## FeRuBa₂O₆ (space group No. 225), +0.75% [111] uniaxial strain
DFT-PBEsol results
magnetic moment: 0.67 Bohr magnetons per atom

## BiVO3 (space group R3c)
vdW-DF-C09 results
magnetic moment: 0.40 Bohr magnetons per atom

## Pd₆FeMn₂ (space group No. 69)
N12 results
remark: not the ground state
magnetic moment: 1.35 Bohr magnetons per atom

## Cr₂OSBr₂ (space group No. 59)
PBE0 results
magnetic moment: 1.00 Bohr magnetons per atom

## MnLi₂GeSe₄ (space group No. 121), parallel spin configuration
DFT-r2SCAN results
magnetic moment: 0.62 Bohr magnetons per atom

## CrKF₆ (space group No. 148), 120° spiral magnetic order
DFT-PBEsol results
magnetic moment: 0.00 Bohr magnetons per atom

## wolframite-type manganese molybdate (space group No. 13), (001) biaxial strain, ε∥ = -2.25%, ε⊥ = 0
MS-PBEl results
magnetic moment: 0.83 Bohr magnetons per atom